Ru3Rh2Co7 (#156) | PBEsol | formation energy from the elements 0.11 eV atom⁻¹
Ga6N2P3As (#156) | LDA (remark: doubtful: it includes the strain energy of another functional's geometry) | formation energy from the elements -0.32 eV atom⁻¹
ZrScB4 (#191) | LAK (remark: doubtful: it includes the strain energy of another functional's geometry) | formation energy from the elements -0.94 eV atom⁻¹
CoCuAl2 (#67) | r2SCAN | formation energy from the elements -0.36 eV atom⁻¹
Zr6GaSi (#187) | PBEsol | formation energy from the elements -0.39 eV atom⁻¹
FeCu2Co2Pt4 (#8) | r2SCAN | formation energy from the elements -0.16 eV atom⁻¹
V4Ga2GeC (P-3m1) | SevenNet-l3i5 (machine-learned potential) | formation energy from the elements -0.35 eV atom⁻¹
TiCu2Al5 (#139) | r²SCAN+rVV10 | formation energy from the elements -0.32 eV atom⁻¹
Mn5Ge (P-62m) | r²SCAN+rVV10 | formation energy from the elements 0.31 eV atom⁻¹
Ba3Au4In2 (C2/m) | r2SCAN | formation energy from the elements -0.73 eV atom⁻¹
Ag2HgSiSTe3 (#8) | PBEsol | formation energy from the elements -0.13 eV atom⁻¹
FeCu4Ni4 (#139) | r2SCAN (remark: doubtful: it includes the strain energy of another functional's geometry) | formation energy from the elements 0.05 eV atom⁻¹